At the LAK level, a 2D slab of ordered Mo$_{0.5}$W$_{0.5}$S$_2$ (+4.5% in-plane uniaxial strain perpendicular to the shortest lattice vector, other dimensions fixed) shows an ionization energy of 5.92 eV.